Computed values

crystal & space group & functional & magnitude of the Al quadrupole coupling constant [MHz] & highest-frequency Al NQR line [MHz] \\
\hline
Ti4Nb4Al & Fmmm & r²SCAN & 0.720 & 0.216 \\